Calculated properties

r2SCAN-D4//ωB97X-D3(BJ) run on gaseous WOCl4(NCMe), name: (acetonitrile)tetrachlorooxotungsten (remark: not checked against measurements; the ion may have a lower form) finished: adiabatic EA (anion relaxes to weakly associated fragments) = 3.12 eV